When the reaction [C5H7O2]* + HfCl4 → Cl* + [C5H7O2]HfCl3* at a full inhibitor layer of acetylacetone (enol) (bound by Hacac + OH* → C5H7O2* + H2O; 2.8 per nm²) on wurtzite CoO(0001) with 5.7 bridging OH per nm² (a model of cobalt's native oxide) (1.40 nm² cell) is calculated with rev-vdW-DF2//r2SCAN+rVV10 (remark: not checked against measurements; other bonds change too; this method nearly closes the oxide's gap), the energy of the adsorbed products relative to the separated reactants is -2.35 eV.
When the reaction Si-H* + MoCl5 → Si-Cl* + MoHCl4 at a full inhibitor layer of butylphosphonic acid (bound by BuPO3H2 + H* → PC4H10O3* + H2; 5.1 per nm²), less one molecule per cell, on Si(100) (2×1) reconstructed surface with every dimer atom capped by one H (1.18 nm² surface unit cell) is calculated with optB88-vdW//r2SCAN+rVV10 (remark: not checked against measurements), the energy of the adsorbed products relative to the separated reactants is -0.42 eV and the reaction energy from the separated reactants to the separated products is 0.59 eV.
We ran RPBE//rev-vdW-DF2 on AlCl3(ads) → AlCl2(ads) + Cl(ads) on Al-terminated Al3Ta(110) (remark: this method puts whole depositions too far uphill) and found that its reaction energy with each species adsorbed separately is 0.39 eV.
When the reaction [C11H19O2]* + MoCl5 → Cl* + [C11H19O2]MoCl4 at a full inhibitor layer of 2,2,6,6-tetramethyl-3,5-heptanedione (enol) (bound by Hthd + NH2* → C11H19O2* + NH3; 1.7 per nm²), less one molecule per cell, on amorphous Si3N4, surface groups: 4.3 NH2/nm² + 4.3 NH/nm² (1.16 nm² surface unit cell) is calculated with r2SCAN+rVV10 (remark: not checked against measurements; its edge-sharing tetrahedra may be unusually reactive; one patch of a glass that a learned potential made; the reference layer relaxed to a lower form; the slab has a lower form), the reaction energy from the separated reactants to the separated products is -0.78 eV.
When the reaction RuO(MeCp)* → Ru(MeCp)* + O* on Ru(0001) is calculated with rev-vdW-DF2 (remark: this method puts whole depositions too far uphill), the reaction energy with each species adsorbed separately is -0.64 eV.
When the reaction Ti(N(CH3)2)2(NH2)Cl2* → Ti(N(CH3)2)2(HCl)(NH)Cl* on N/Ti-terminated TiN(100) is calculated with r2SCAN+rVV10//rev-vdW-DF2 (remark: this method puts whole depositions too far uphill), the reaction energy with each species adsorbed separately is 1.54 eV.
We ran r2SCAN+rVV10 on the reaction SiH4(g) + NH2* → NH(SiH3)* + H2(g) (exchange with a surface group; the molecule's Si atom gives one of its own H atoms to the leaving group, and takes the surface's) at a surface Al atom on AlN(0001) with H background coverage around the reaction site (θ(H) = 3/4, H adsorbed on a neighbouring Al atom, in-plane cell area 1.00 nm²) (remark: not checked against measurements; the surface rearranged as it relaxed) and found that its reaction energy from separated reactants to separated products is -0.47 eV.
When the reaction Si-Si + NH3 → Si-NH2 + H-Si of one molecule with one Si-Si bond in SiOₓ (amorphous, x = 1.5, cell formula Si44O66) (at one 2.34 Å bond picked as typical, with the attacked Si bonded to 2 O and 2 Si, and the leaving Si to 4 Si at angles of 96°, 97° and 104° to the bond) is calculated with r2SCAN+rVV10 (remark: this method missed its lab check on reaction energies; the glass is a bond-switching model), the energy of reaction from the separated gas molecule and glass, negative when energetically favored is 0.56 eV.
When the reaction (CH3)3CNH2* → (CH3)3CNH* + H* on Si-terminated tetragonal WSi2(112) is calculated with optB88-vdW//rev-vdW-DF2 (remark: not checked against measurements), the reaction energy with each species adsorbed separately is -0.52 eV.
When the H-transfer step from adsorbed CH3CH2C(O)CHCHCCHCH to the Mo(110) surface, CH3CH2C(O)CHCHCCHCH* → CH3CH2C(O)CCHCCHCH* + H* is calculated with r2SCAN+rVV10//rev-vdW-DF2 (remark: not checked against measurements), the reaction energy with each species adsorbed separately is -0.62 eV.
We ran optB88-vdW//r2SCAN+rVV10 on the reaction BuPO3H2 → O2P(OH)Bu* + H* (by O-H scission; BuPO3H2 = butylphosphonic acid) on Pt (111), bare (1.07 nm² surface unit cell) (remark: not checked against measurements; its electronic state is in doubt) and found that its energy of the adsorbed products relative to the separated reactants is -1.20 eV.
When the reaction Si-O + HF → Si-F + H-O of one molecule with one Si-O bond in amorphous SiOCN with 11% H (modelled as Si40O40N18C10H14) (at one 1.63 Å bond picked for a low transition state, with the attacked Si bonded to 4 O, and the leaving O to 2 Si at an angle of 144° to the bond) is calculated with rev-vdW-DF2 on r2SCAN+rVV10 geometries (remark: the same calculation in r2SCAN+rVV10 missed its lab check on reaction energies; the glass is a bond-switching model), the energy of reaction from the separated gas molecule and glass, negative when energetically favored is -1.13 eV.
When the reaction SiBrI* → SiI* + Br* on Si-terminated TiSi(210) (axes b < c < a) is calculated with optB88-vdW//rev-vdW-DF2 (remark: not checked against measurements), the reaction energy with each species adsorbed separately is 0.07 eV.
We ran rev-vdW-DF2 on release of N,N'-dimethylacetamidinate from adsorbed Al(Me-amd)Cl2 as Me-amd*, leaving AlCl2*, on Al/Ir-terminated IrAl(110) (Me-amd: N,N'-dimethylacetamidinate) (remark: this method puts whole depositions too far uphill) and found that its reaction energy with each species adsorbed separately is 0.13 eV.
We ran rev-vdW-DF2//r2SCAN+rVV10 on the reaction O-SiMe2(NMe2)* → O-SiHMe2* + MeN=CH2 (β-hydride elimination; following O-H* + SiMe2(NMe2)2 → O-SiMe2(NMe2)* + HNMe2; the grafted Si is bonded to one O of the surface) on α-cristobalite SiO2(101) surface with a single-silanol density of 4.9 nm⁻² (surface cell area 1.63 nm²) (remark: not checked against measurements) and found that its E_rxn to fully separated products is 2.25 eV, its ΔE_rxn (adsorbed products, before desorption) is 2.04 eV and its energy of desorption of the gaseous product is 0.22 eV.
We ran r2SCAN+rVV10//rev-vdW-DF2 on MoOI(ads) → MoI(ads) + O(ads) on hexagonal MoSi2(10-11) (Si termination) (remark: this method puts whole depositions too far uphill) and found that its reaction energy with each species adsorbed separately is -0.10 eV.
When the reaction O-H* + HfI4 → O-HfI3* + HI at a full inhibitor layer of bis(dimethylamino)dimethylsilane (bound by SiMe2(NMe2)2 + H* → SiC4H12N* + C2H7N; 1.7 per nm²) on OH-terminated amorphous HfO2 (6.7 OH nm⁻²) (1.19 nm² surface unit cell) is calculated with optB88-vdW//r2SCAN+rVV10 (remark: not checked against measurements; one patch of a glass that a learned potential made; other bonds change too), the energy of the adsorbed products relative to the separated reactants is -2.65 eV.
We ran r2SCAN+rVV10//rev-vdW-DF2 on the reaction Ru(CH3C(CH)C(CH2)CH3)* → Ru* + CH3C(CH)C(CH2)CH3* on Ru/Si-terminated CsCl-type RuSi(110) (remark: this method puts whole depositions too far uphill) and found that its reaction energy with each species adsorbed separately is 0.81 eV.
We ran optB88-vdW//rev-vdW-DF2 on MoOI4_ads → MoI4_ads + O_ads on silicon-terminated Mo3Si(110) (remark: this method puts whole depositions too far uphill) and found that its reaction energy with each species adsorbed separately is -0.40 eV.
We ran r2SCAN+rVV10//rev-vdW-DF2 on the reaction Ru(Me-amd)* → Ru* + Me-amd* on Al-terminated RuAl(100) (Me-amd: N,N'-dimethylacetamidinate) (remark: this method puts whole depositions too far uphill) and found that its reaction energy with each species adsorbed separately is -0.65 eV.
We ran RPBE//rev-vdW-DF2 on cyclo[CH2CH2CH2CH2CHCH]* -> cyclo[CH2CH2CH2CHCHCH]* + H* on Si-terminated Mo5Si3(110) (remark: not checked against measurements) and found that its reaction energy with each species adsorbed separately is 0.43 eV.
When the reaction CF3C(O)2CHC(CF3)O* → hfac* + O* on Ir(111) (hfac: hexafluoroacetylacetonate) is calculated with optB88-vdW//rev-vdW-DF2 (remark: not checked against measurements), the reaction energy with each species adsorbed separately is -0.14 eV.
We ran rev-vdW-DF2 on the reaction Rh(MeCp)(chd)* + O* → Rh(cyclo[C(CH2)CHCHCHCH])(chd)* + OH* on Rh(211) (chd: 1,3-cyclohexadiene) (remark: this method puts whole depositions too far uphill; a bond is so stretched that an adsorbate may be little more than its pieces) and found that its reaction energy with each species adsorbed separately is -1.72 eV.
When CH3NCH2(ads) → CH3NCH(ads) + H(ads) on NiSi(010) (Ni/Si termination, b < a < c) is calculated with optB88-vdW//rev-vdW-DF2 (remark: not checked against measurements), the reaction energy with each species adsorbed separately is 0.20 eV.
We ran RPBE//r2SCAN+rVV10 on the reaction BCl2* → BCl* + Cl* (decomposition of an adsorbed fragment; the group's Cl moves to a surface Ge atom that is two bonds from its site, and its B atom bonds to a surface Ge atom that is two bonds from its site) at the two atoms of one dimer (Ge-BCl2 and Ge-Cl) on Ge(001) 2×1 surface without co-adsorbates (surface cell area 2.56 nm²) (remark: not checked against measurements) and found that its E_rxn is 0.81 eV and its E_rxn to the product, at the best site located is 0.58 eV.
When the reaction [C2H3O2]* + MoO2Cl2 → Cl* + [C2H3O2]MoO2Cl at a full inhibitor layer of acetic acid (bound by AcOH + OH* → C2H3O2* + H2O; 3.4 per nm²), less one molecule per cell, on amorphous WO3 with 4.1 OH per nm² (a model of tungsten's native oxide) (1.46 nm² cell) is calculated with HSE06-D3(BJ)//r2SCAN+rVV10 (remark: not checked against measurements; one patch of a glass that a learned potential made), the energy of the adsorbed products relative to the separated reactants is -0.70 eV and the reaction energy from the separated reactants to the separated products is -0.05 eV.
When C2H4(a) → CH2CH(a) + H(a) on NiAl(110)-Al/Ni is calculated with rev-vdW-DF2 (remark: not checked against measurements), the reaction energy with each species adsorbed separately is 0.21 eV.
When the reaction Al(CH3CH(CH2)CH3)3* + Ti(N(CH3)2)2Cl2* → Al(CH3CH(CH2)CH3)3Cl* + Ti(N(CH3)2)2Cl* on Al-terminated Al3Ti(110) is calculated with rev-vdW-DF2 (remark: this method puts whole depositions too far uphill), the reaction energy with each species adsorbed separately is 0.07 eV.
We ran r2SCAN+rVV10//rev-vdW-DF2 on the reaction Si2H6* + Br* → SiH3SiH2* + HBr* on W(110) (remark: not checked against measurements; an adsorbate has partly split) and found that its reaction energy with each species adsorbed separately is 2.43 eV.
We ran r2SCAN+rVV10//rev-vdW-DF2 on the surface reaction SiCl2CH3* → SiClCH3* + Cl* on the Ni-terminated δ-Ni2Si(100) surface (axes b < a < c) (remark: not checked against measurements) and found that its reaction energy with each species adsorbed separately is -0.08 eV.
We ran r2SCAN+rVV10//rev-vdW-DF2 on *SiH3SiH2SiH2 → *SiH3SiH2 + *SiH2 on the Si-terminated (10-12) facet of TaSi2 (remark: not checked against measurements) and found that its reaction energy with each species adsorbed separately is -0.72 eV.
When the H-transfer step from adsorbed CH2NH to the Cu(111) surface, CH2NH* → CHNH* + H* is calculated with rev-vdW-DF2 (remark: not checked against measurements), the reaction energy with each species adsorbed separately is 0.47 eV.